Computed values

formula & symmetry & case & functional & remark & result \\
\hline
tetragonal SnMgNa2Se4 & I-4, #82 & at 2 GPa & r²SCAN+D3(BJ)-ATM & - & static εr 9.0 \\
L12 AgPt3 & - & +2.4% biaxial (001) strain at constant perpendicular cell length & WC & - & DOS within ~0.2 eV of EF 1.003 states/eV per atom; average Fermi velocity 3.946 10⁵ m/s \\
hexagonal LaCsO2 & P6_3/mmc, #194 & - & r²SCAN+D4 & - & static εr 19.7 \\
rhombohedral ZnGaScO4 & R3m, #160 & under biaxial strain of +0.75% in the (0001) plane & DFT (LDA) & - & atomic volume 11.1 A^3/atom \\
rhombohedral ordered TiPdGe0.5Si0.5 & R3m, #160 & - & PET-OMat-S (machine-learned potential) & - & K0 146 GPa \\
orthorhombic CsPSSe2 & Immm, #71 & - & PET-OMAD-S (machine-learned potential) & - & frequency of the lowest Γ-point optical mode (negative values denote imaginary frequencies) 11.46 1/cm \\
monoclinic ordered Lu2S2Te0.5Se0.5 & C2/m, #12 & - & DFT-PBEsol & - & effective mass of electrons 0.33 m_0 \\
trigonal Mg2BaP2 & P-3m1, #164 & - & DD-RSH-CAM & - & calculated direct gap Eg,dir 2.545 eV \\
tetragonal Nb6VTi & P4/mmm, #123 & - & DFT-HSE06 & - & calculated VBM–CBM gap 0.00 eV \\
Sb2SO6 & C2/c & - & DFT-r2SCAN & without LO-TO splitting & highest-frequency Γ mode without LO–TO splitting 1190 1/cm \\
hcp Al & P63/mmc & +1.6% uniaxial strain along [0001] & SevenNet-0 (machine-learned potential) & - & strain energy 0.629 meV per atom; σ_uniaxial (tensile > 0) 0.758 GPa \\
BaSr3Ni4Si4 & I4mm & - & MACE-MPA-0 (machine-learned potential) & - & S-wave velocity of the polycrystalline material 2.217 km/s; Debye temperature derived from elastic moduli 255.8 K \\
rhombohedral Ga2Al3As4Bi & R3m, #160 & - & DFT-r2SCAN & - & atomic volume 24.5 A^3/atom \\
trigonal ordered Cs0.5Na0.5MgSb & P-3m1, #164 & in the unit cell of CsNaCd2Sb2 & sX-LDA & - & calculated direct gap Eg,dir 1.418 eV \\
tetragonal ordered Ta0.5Nb1.5Se & P4mm, #99 & under biaxial strain of -3% in the (001) plane & vdW-DF-cx & - & atomic volume 18.0 A^3/atom \\
rhombohedral SnLi2Br6 & R-3, #148 & at 4 GPa & HSE06+D3 & - & frequency of the lowest Γ-point optical mode (negative values denote imaginary frequencies) 82.55 1/cm \\
tetragonal BiLi3S4 & I-42m, #121 & - & DFT-r2SCAN & - & ρ_calc 3.311 g cm⁻³; ⟨dNN⟩ 2.429 Å; a-axis lattice constant 5.694 Å; lattice parameter c 11.08 Å; mean bond length at the Li site for 4-fold coordination 2.437 Å \\
orthorhombic ordered K0.75Rb0.25Br & Cmmm, #65 & in the unit cell of K3RbCl4 & DD-RSH-CAM & - & calculated direct gap Eg,dir 7.971 eV \\
YGaSi2 & P4/mmm & - & DFT-PBEsol & doubtful & average Fermi velocity 7.371 10⁵ m/s \\
trigonal Al3Cu2Rh & P-3m1, #164 & - & r²SCAN+SOC & - & DOS within ~0.2 eV of EF 0.218 states/eV per atom \\
monoclinic In3Tl2P3S3 & Pm, #6 & - & DFT-r2SCAN & - & reciprocal of the direction-averaged inverse hole effective mass 0.973 m_0; highest zone-center phonon frequency of the computed cell 352.5 1/cm; excess enthalpy over a mechanical mixture of Pmm2 In5P3S3 and Pmm2 Tl5P3S3 6.668 meV per atom \\
Hf2ZrCN2 & P3m1 & +3% uniaxial strain along [11-20], other dimensions held & SevenNet-l3i5 (machine-learned potential) & - & frequency of the lowest Γ-point optical mode (negative values denote imaginary frequencies) 75.79 1/cm \\
rhombohedral SnCsP & R3m, #160 & - & HLE17 & - & effective mass of electrons 0.20 m_0 \\
rhombohedral ordered Cd0.2Zn0.8Se0.4Te0.6 & R3m, #160 & - & DFT-r2SCAN & - & effective mass of electrons 0.11 m_0 \\
MgZn2Ge3 & Cmmm & - & DFT-HSE06 & - & calculated VBM–CBM gap 0.00 eV \\
rhombohedral LiIBr2 & R-3m, #166 & - & DFT-r2SCAN & without LO-TO splitting & highest-frequency Γ mode without LO–TO splitting 222 1/cm \\
orthorhombic Ru3Nb & Pmm2, #25 & - & r²SCAN+SOC & - & atomic volume 14.5 A^3/atom \\
tetragonal Ti3WC4 & I4/mmm, #139 & - & DFT-HSE06 & - & E_form -0.83 eV per atom \\
rhombohedral Sc2AsS & R-3m, #166 & - & DFT-PBEsol & - & direction-averaged resistivity scaling figure of merit (ρ0λ) 14.03 10⁻¹⁶ Ω m²; ρ0λ within the basal plane 14.46 10⁻¹⁶ Ω m²; c-axis resistivity–mean free path product 13.24 10⁻¹⁶ Ω m²; νH 0.233; vL (polycrystal) 6.452 km/s; S-wave velocity of the polycrystalline material 3.809 km/s \\
orthorhombic ordered In0.5GaAl0.5PN & Pmm2, #25 & - & DFT-r2SCAN & - & ρ_calc 4.712 g cm⁻³; ⟨dNN⟩ 2.091 Å; a-axis lattice constant 3.562 Å; b 7.246 Å; lattice parameter c 5.068 Å; mean bond length at the N site for 4-fold coordination 2.074 Å \\
monoclinic CdZnK2STe2 & Cm, #8 & - & DFT-HSE06 & - & calculated VBM–CBM gap 2.49 eV \\
tetragonal Hf3Si2 & P4/mbm, #127 & -3% biaxial (110) strain at constant perpendicular cell length & AM05 & - & DOS within ~0.2 eV of EF 0.641 states/eV per atom; strain energy 38.46 meV per atom; average in-plane stress (tensile positive) -12.46 GPa \\